First-principles data

Sr2AuP (R3m); PBEsol (remark: without LO-TO splitting); top zone-centre optical mode 219 cm-1
La$_{4}$O$_{8}$Pd$_{3}$ (I4/mmm), -0.8% biaxial strain in the (001) plane; PBEsol; lowest zone-center optical phonon frequency (negative if imaginary) 28.55 cm-1
Ag2WS4 (I-42m); r2SCAN+rVV10; lowest zone-center optical phonon frequency (negative if imaginary) 47.52 cm-1
Ba$_{4}$BrCl$_{3}$Se$_{2}$ (Cm), on the lattice of Sr4Se2BrCl3; PBEsol; calculated energy gap 2.80 eV
GeRu$_{2}$SiY$_{2}$ (P4mm), at 4 GPa; PBEsol; a 4.150 Å; lattice parameter c 6.413 Å; crystal density 7.226 g cm⁻³; nearest-neighbor distance averaged over all atoms 2.588 Å; mean distance d$_{avg}$ of the 10 nearest atoms from the Y site 3.023 Å
N$_{4}$Nb$_{2}$RuTa (P3m1); PET-MAD-S 1.6 (machine-learned potential); lowest zone-center optical phonon frequency (negative if imaginary) -157.9 cm-1
Hf$_{2}$S$_{2}$Se$_{4}$Ti (P$\bar{1}$); optB88-vdW (remark: doubtful: the gap is so narrow that the bands may be inverted); electron effective mass 0.57 m0
TiAgAl2 (P4mm); HSE06; density of electronic states g(E) within roughly 0.2 eV on either side of the Fermi level 0.381 states/eV per atom; mean carrier speed at the Fermi energy 5.530 10⁵ m/s